Simulation summary

1. 3R beta-CuCNS [R3m], Cd substitutional on Cu, 6.25% Cd-doped: r2SCAN meta-GGA lattice constant a 3.852 Å, lattice constant c 16.39 Å, mean distance from the doped site to its nearest neighbour 2.305 Å, change in volume per atom 3.492 %